With DFT (PBE), we obtain for Pt10AuAlAsP [Pmm2] a density of 16.91 g/cc, a nearest-neighbor distance averaged over all atoms of 2.543 angstrom, a lattice constant a of 3.949 angstrom, a unit-cell edge length b of 7.164 angstrom, a cell parameter along the c axis of 7.917 angstrom and a mean interatomic distance between phosphorus and its 8 nearest neighbouring atoms of 2.451 angstrom.
Calculations on Ti₂S₂TeSe [Pm] with PBE+D3(BJ) yield a density of 4.907 g/cc, a nearest-neighbor distance averaged over all atoms of 2.481 angstrom, a mean interatomic distance between selenium and its 3 nearest neighbouring atoms of 2.563 angstrom and a mean interatomic distance between tellurium and its 3 nearest neighbouring atoms of 2.776 angstrom.
With DFT (r2SCAN), we obtain for HgZn3Te2Se2 [Cm] a density of 6.186 g/cc, a nearest-neighbor distance averaged over all atoms of 2.563 angstrom, a lattice constant a of 15.76 angstrom, a unit-cell edge length b of 4.234 angstrom, a cell parameter along the c axis of 7.339 angstrom and a conventional-cell β of 117.4 °.
With DFT (PBEsol), we obtain for Ba₄S₃O [Pm3̄m] a density of 4.655 g/cc, a nearest-neighbor distance averaged over all atoms of 3.090 angstrom, a lattice constant a of 6.179 angstrom, a mean interatomic distance between oxygen and its 6 nearest neighbouring atoms of 3.090 angstrom and a mean interatomic distance between sulfur and its 6 nearest neighbouring atoms of 3.090 angstrom.
With DFT (PBEsol), we obtain for ordered Cd₀.₅Hg₀.₅S [P4̄m2] a density of 6.224 g/cc, a nearest-neighbor distance averaged over all atoms of 2.532 angstrom, a mean interatomic distance between mercury and its 4 nearest neighbouring atoms of 2.548 angstrom and a mean interatomic distance between cadmium and its 4 nearest neighbouring atoms of 2.527 angstrom.
Calculations on AlGa₂InAs₄ [Cm] with DFT (PBE) yield a density of 4.818 g/cc, a nearest-neighbor distance averaged over all atoms of 2.499 angstrom, a lattice constant a of 13.72 angstrom, a unit-cell edge length b of 4.137 angstrom, a cell parameter along the c axis of 7.163 angstrom and a conventional-cell β of 100.0 °.
Calculations on Al₃GaAs₂SbP [Pm] with DFT (PBEsol) yield a density of 3.979 g/cc, a nearest-neighbor distance averaged over all atoms of 2.443 angstrom, a lattice constant a of 7.024 angstrom, a unit-cell edge length b of 4.060 angstrom, a cell parameter along the c axis of 7.031 angstrom and a conventional-cell β of 109.4 °.
With DFT (r2SCAN), we obtain for NaRb₆Cs₅O₁₂ [Pmm2] a density of 4.077 g/cc, a nearest-neighbor distance averaged over all atoms of 2.167 angstrom, a lattice constant a of 4.134 angstrom, a unit-cell edge length b of 6.266 angstrom, a mean interatomic distance between cesium and its 6 nearest neighbouring atoms of 2.972 angstrom and a mean interatomic distance between sodium and its 6 nearest neighbouring atoms of 2.748 angstrom.